According to DD-PBE0 on HSE06 geometries, Ge on In's site next to N on O's site in bixbyite In2O3 (space group Ia-3) (charge +1, spin 1/2, on the In site with 6 O at a mean 2.18 Å, about C1 symmetry, nucleus: In with 5 O at 2.10 to 2.26 Å and 1 N at 2.50 Å, 2.5 Å from the atom with the most spin) (remark: this charge is never the stable one) has a NQCC of ¹¹⁵In of -180 MHz and a spin-up minus spin-down electron count in the atom's Voronoi cell of 0.012 electrons.
According to PBEsol on HSE06 geometries, Cr on Ga's site in InGaZnO4 (space group P2/m) (Ga and Zn ordered in rows, charge +1, spin 1, about Cs symmetry, nucleus: In with 6 O at 2.14 to 2.23 Å, 3.61 Å from the atom with the most spin, mean of 2 alike) (remark: the sign means little, as η is near 1) has a NQCC of ¹¹⁵In of 145 MHz.